According to DFT (PBEsol), Ca3InO in Pm-3m has a heat of formation of -1.46 eV/atom. According to r2SCAN+rVV10, HgPbS2 in Cm has a heat of formation of -0.37 eV/atom.